First-principles data

Formula & Space group & System & Method & Result \\
\hline
cubic NbC & - & - & r²SCAN & mean density of states in a window of roughly ±0.2 eV centred on EF 0.363 states/eV per atom; mean Fermi velocity ⟨vF⟩ 8.253 10⁵ m/s \\
KNaTa2S6 & P4/mmm & at 2 GPa & GGA-PBEsol & atomic volume 21.6 Å3/atom \\